DFT results

compound  case  functional  force pulling the departing fragment back at t = 244.41 fs [eV/Å]
reconstructed clean monoclinic HfO2(001) in which each replaced O then gave way to 2 Cl, at 2.8 per nm²  recoil ejection of HfCl from the surface, HfCl (bridging ligands included) given a 25.31 eV kick normal to and out of the surface, 5 Hf-O, 1 Hf-Cl and 1 Cl-Hf bonds to the surface, Hf lying 3.62 Å below the top atom, 1.06 nm² lateral cell, 0 K, one MD run, desorbing fragment = kicked atoms with retained ligands, minus any that broke loose  r2SCAN molecular dynamics  0.26